Computed values

Compound  Symmetry  System  Method  Remark  Result
Al0.67Sc0.33N (wurtzite), Ca content 4.17% and Si content 4.17% of cation sites  -  0 GPa, Al28Sc16Si2Ca2N48 quasirandom supercell, single configuration  r2SCAN+rVV10  this method missed its lab check  k_t² 19.2 %
solid Fe(C8H18N)2 (C8H18N has SMILES CC(C)(C)[N-]C(C)(C)C)  -  molecular crystal, space group P212121, 4 formula units per primitive cell  PBE0-D4//rev-vdW-DF2  the same calculation in rev-vdW-DF2 missed its lab check on differences between like compounds; the crystal's structure is less sure, from a coarse mesh  static sublimation energy without vibrational contributions 108.2 kJ mol⁻¹; ΔH_sub(298 K) estimated as ΔE_static − 2RT 103.3 kJ mol⁻¹; D4 dispersion correction to the static sublimation energy 111.5 kJ mol⁻¹
LiRhIn2  Fm-3m  r2SCAN-optimized geometry  HSE06 + Boltzmann transport with a constant mean free path  the same calculation in r2SCAN missed its lab check  295 K Hall concentration (unsigned, from the mean Hall coefficient) 7.86 ×10²² cm⁻³; μ_H/λ at 295 K (mean free path λ in nm) 0.841 cm² V⁻¹ s⁻¹
amorphous ternary oxide containing indium and gallium in a mole ratio of 1 to 2  -  Ga atom (neighbours O at 1.83, 1.84 and 1.90 Å; H at 1.79 Å; nearest metal Ga at 2.97 Å; 1.79 Å from the defect) with the most spin in its sphere at an O vacancy holding two H (charge +1; as H2; the missing O was bonded to 4 Ga; nearest metals Ga at 1.9 Å, Ga at 2.2 Å, Ga at 2.3 Å, Ga at 2.3 Å and Ga at 3.3 Å)  LAK on r2SCAN geometries  a learned potential made the glass; this form is never the stable one in HSE06  s-orbital spin population in the atom's PAW sphere 0.095 electrons; atomic p spin population (PAW sphere) 0.102 electrons; atomic d spin population ρ_d within the PAW radius 0.008 electrons